Calculated properties

compound  case  functional  remark  solute-induced increase in specific grain boundary resistance [fΩ m²]  ASR (area-specific resistance) [fΩ m²]  electron reflection coefficient R (mean) [%]  Landauer–Büttiker conductance per unit area [×10¹⁵ S/m²]
Mn-decorated Σ9 (114)[1-10] symmetric tilt grain boundary in bcc Mo  substitutional (Mo replaced), solute loading 4.75 atoms per nm²  LDA + Landauer transport  the same calculation in r2SCAN missed its lab check on pure metals' clean boundaries; what a magnetic solute adds depends strongly on the functional; the functionals differ on the solute's moment; may not be converged; its magnetic state is unsure  0.011  0.836  51.7  0.6189
C at the Σ17 (410)[001] symmetric tilt grain boundary in fcc Cu  interstitial, 1.26 solute atoms per nm²  PBEsol + Landauer transport  the same calculation in r2SCAN missed its lab check on pure metals' clean boundaries; may not be converged  0.162  0.290  24.8  0.8570
N at the (11-24)[1-100] symmetric tilt grain boundary in hcp Ru  interstitial, 3.1 solute atoms per nm²  LAK + Landauer transport  the same calculation in r2SCAN missed its lab check on pure metals' clean boundaries; may not be converged  -0.137  0.611  51.9  0.8494
Cl at the Σ5 [001] symmetric tilt grain boundary with (310) boundary plane in fcc Rh  substitutional (Rh replaced), solute loading 4.38 atoms per nm²  r2SCAN + Landauer transport  this method missed its lab check on pure metals' clean boundaries; the solute changed the boundary's structure; the functionals differ widely on the added resistance; may not be converged  0.079  0.603  58.8  0.9743